Simulation summary

Q: What does PBE0-D3(BJ)//ωB97X-D3(BJ) give for the gas-phase DEA reaction IrI2 + e⁻ → IrI⁻ + I (remark: not checked against measurements; includes a large, rough spin-orbit shift; a ground state's spin is unsure)?
A: The 0 K thermochemical threshold energy is 0.95 eV.

Q: What does HSE06-D3//r²SCAN+rVV10 give for hexafluoroacetylacetone (enol) adsorbed on bare Si0.5Ge0.5(100), with buckled dimers (p(2×2)) (molecularly adsorbed at 0.82 per nm²) (remark: the same calculation in r2SCAN+rVV10 missed its lab check; one random arrangement of the alloy)?
A: The adsorption energy (negative if bound) is -2.56 eV.